DFT results

Within r2SCAN+rVV10, the reaction O-SiH3* + Me2NNH2 → O-SiH2(NHNMe2)* + H2 (co-reactant's ligand exchange; following O-H* + SiH3(NiPr2) → O-SiH3* + HNiPr2; the grafted Si is bonded to one O of the surface) on α-cristobalite SiO2(101) with 4.9 single silanols per nm² (1.63 nm² cell) is found to have a ΔE_ZPE for the forward barrier from the adsorbed state of -0.08 eV, a change in zero-point energy from the separated reactants to the transition state of 0.00 eV, a change in zero-point energy upon adsorption, before any reaction of 0.07 eV and a zero-point energy correction to the reaction energy (separated reactants to separated products) of -0.17 eV.